DFT results

Crystal; Symmetry; Case; Functional; Remark; Result
reaction Rh(C2H4)2(acac)* + O* → Rh(C2H4)2* + CH3C(O)2CHC(CH3)O* on Rh(100); -; acac: acetylacetonate; rev-vdW-DF2; this method puts whole depositions too far uphill; reaction energy at infinite separation of the adsorbed species -0.16 eV
reaction W((CH3)3CN)2(N(CH3)2)2(g) + CH3CH(CH3)OH(g) → W(s) + 2 CH3C(CH3)NH(g) + CH3C(CH3)O(g) + 2 CH3NCH2(g) + 2 CH4(g); -; -; r2SCAN+rVV10//rev-vdW-DF2; this method missed its lab check, putting depositions too far uphill; "reaction energy (electronic) 3.28 eV; Δ_rG at 200 °C, p_i = 1 bar for every gas -1.05 eV; Δ_rG at 300 °C, p_i = 1 bar for every gas -1.86 eV; Δ_rG at 400 °C, p_i = 1 bar for every gas -2.65 eV"
MoI_ads + H_ads -> Mo_ads + HI_ads on Mo₅Si₃(110) (Si-terminated); -; -; rev-vdW-DF2; this method puts whole depositions too far uphill; reaction energy at infinite separation of the adsorbed species 2.60 eV
hydroxylated hexagonal La₂O₃(0001) with 10.0 × 10¹⁴ OH per cm²; -; "band of the bend of OH bonded to two La (mixed with the bend of OH bonded to three La; the 3rd highest in wavenumber of 3 such; one mode per cell) at the reacting site before the step O-H* + HfCl4 → O-HfCl3* + HCl, in-plane cell area of 1.2 nm²"; r2SCAN+rVV10; one of several forms of this termination; band composition (share of the assigned motion) 60 %
gas-phase protolysis Ru(CH2CHCH2)2(cod) + HCOOH → Ru(CH2CHCH2)(HCOO)(cod) + CH3CHCH2; -; cod: 1,5-cyclooctadiene; ωB97M-V//ωB97X-D3(BJ); -; "Eckart tunneling correction factor for the highest transition state at 100 °C 3.1; Eckart tunneling correction factor for the highest transition state at 200 °C 2; Eckart tunneling correction factor for the highest transition state at 300 °C 1.6; Eckart tunneling correction factor for the highest transition state at 400 °C 1.4"
pristine GaN (101̄0) facet; -; "C atom (in C6H16NSi; bonded to 3 H and C; C-C 1.54 Å; one of 3 alike) of reacted SiH3(NiPr2) (split into C6H16NSi (on Ga and N) and H (on Ga)), θ = 1.01 nm⁻²"; HSE06 ΔSCF on r2SCAN+rVV10 geometries; "not checked against measurements; other products may be lower"; BE(C 1s) − BE(C 1s, C bonded to 3 H and C in SiH₃(NiPr₂) gas) 0.16 eV
monoclinic HfO₂; #14; calcium–niobium complex (Ca_Hf–Nb_Hf), in the q = -1 charge state; r2SCAN meta-GGA; -; "O Bader charge averaged over 2 atoms located 3.2 Å from the center of the defect -1.34 e; Bader atomic charge at a single O site (distance to defect centre: 3.4 Å) -1.33 e; Bader atomic charge at a single O site (distance to defect centre: 3.5 Å) -1.34 e; Bader atomic charge at a single Hf site (distance to defect centre: 3.6 Å) 2.62 e; Bader atomic charge at a single O site (distance to defect centre: 3.8 Å) -1.33 e; Bader atomic charge at a single O site (distance to defect centre: 3.9 Å) -1.35 e"
initially clean Au(111) after adsorption of 10.3 O atoms per nm²; -; reaction 1/2 O2(g) → O(surface), surface area of 0.87 nm² per cell; r2SCAN+rVV10; "this method missed its lab check; a rebuilt layer, which a real surface needn't reach"; "mean differential reaction energy over the range from zero to this coverage -0.18 eV; mean ΔE_rxn from 6.9 nm⁻² up to this coverage -0.14 eV"